Simulation summary

Task: estimate the scalar-relativistic PBE0 result for an isolated pair of neutral Mg and Cd atoms (lowest electronic state found, relative to the separate atoms) (remark: not checked against measurements).
Answer: interaction energy at a separation of 3 Å 0.008 eV

Q: What does r²SCAN-D4//ωB97X-D3(BJ) give for the gas-phase dissociative ionization e⁻ + RhOCl → RhCl + O⁺ + 2 e⁻ (remark: not checked against measurements)?
A: The Eth (thermochemical, 0 K) is 18.00 eV.

Task: estimate the a collision-limit estimate on ωB97M-V//PBE0-D3(BJ) with Lindemann falloff result for the gas-phase reaction Si(CH3)3(OCH(CH2N(CH3)2)(CH3)) → Si(CH3)3(OCH(CH2NCH3)(CH3)) + CH3 (remark: not checked against measurements).
Answer: log10 of the upper limit to the rate constant in s⁻¹ at 300 °C in 100 Pa of N2 -9.7

Task: estimate the a collision-limit estimate on PBE0-D3(BJ) result for the gas-phase reaction AgCl(thf) → AgCl + THF (thf: tetrahydrofuran) (remark: not checked against measurements).
Answer: upper limit of log10 k∞ (k∞ in s⁻¹) at 200 °C 7.2, upper limit of log10 k∞ (k∞ in s⁻¹) at 300 °C 9.0 and upper limit of log10 k∞ (k∞ in s⁻¹) at 400 °C 10.2

Q: What does rev-vdW-DF2//r²SCAN+rVV10 give for a neutral Ga atom on Si's site in clean Si(001)-(2×1) capped with a single atomic layer of Sb (cell cross-section 2.36 nm² parallel to the surface) (remark: r2SCAN+rVV10 missed its lab check; includes a rearrangement of the surface; its electronic state is in doubt)?
A: The E_seg(9→3), site below a dimer row, negative = favourable is 0.11 eV.

Q: What does rev-vdW-DF2 give for CH2CH(CH)O(a) → CH2CH(C)O(a) + H(a) on the Rh(211) facet (remark: this method missed its lab check)?
A: The energy barrier for the surface reaction from the adsorbed initial state is 0.50 eV.

Q: What does HSE06 give for a substitutional O impurity (O_Te) in trigonal Te (space group P3121, no. 152) (Δμi = 0 for all elements, relative to the elemental phases) (remark: an unsure finite-size correction; not checked against measurements)?
A: The defect formation energy E^f for a mid-gap Fermi level is 0.07 eV, the lowest-formation-energy charge state at midgap is 0.00 e, the ΔEf(q = 0) with the Fermi energy at the VBM is 0.07 eV and the ΔEf(q = -2) with the Fermi energy at the VBM is 1.05 eV.

Q: What does r²SCAN + Boltzmann transport give for intermetallic LiRhIn2 (space group Fm-3m, no. 225) (remark: this method missed its lab check)?
A: The resistivity due to electron-phonon scattering at 295 K is 8.57 uOhm cm, the resistivity due to electron-phonon scattering at 373 K is 11.0 uOhm cm and the resistivity due to electron-phonon scattering at 673 K is 20.1 uOhm cm.

Q: What does ωB97M-V//ωB97X-D3(BJ) give for the gas-phase abstraction Ru(cymene)(chd) + H → Ru(cyclo[C(CH(CH3)2)CHCHC(CH2)CHCH])(chd) + H2 (chd: 1,3-cyclohexadiene, cymene: p-cymene)?
A: The ratio of the Eckart tunneling-corrected to the uncorrected rate constant for the highest TS at 100 °C is 4.7, the ratio of the Eckart tunneling-corrected to the uncorrected rate constant for the highest TS at 200 °C is 2.6, the ratio of the Eckart tunneling-corrected to the uncorrected rate constant for the highest TS at 300 °C is 1.9 and the ratio of the Eckart tunneling-corrected to the uncorrected rate constant for the highest TS at 400 °C is 1.6.

Task: estimate the r2SCAN result for tetragonal P42/nmc HfO2 with Be substituting 3.12% of the cation sites and charge-compensating vacancies on 1.56% of the O sites (σ = 0, single SQS configuration, Hf31BeO63) (remark: the same calculation in r2SCAN+rVV10 missed its lab check; the tetragonal cell is distorted, and is tetragonal only on average).
Answer: ΔE relative to the polar Pca2_1 phase 35.1 meV per formula unit

Q: What does r²SCAN-D4//ωB97X-D3(BJ) give for the gas-phase ion-pair formation e⁻ + AlClBr → AlBr⁺ + Cl⁻ + e⁻ (remark: not checked against measurements)?
A: The Eth (thermochemical, 0 K) is 8.58 eV.

Q: What does RPBE//rev-vdW-DF2 give for CHCHCCH* + O* -> CHCCHC* + OH* on Ru (10-15) (remark: not checked against measurements)?
A: The reaction energy relative to isolated adsorbed species, without coadsorbate interactions is 0.13 eV.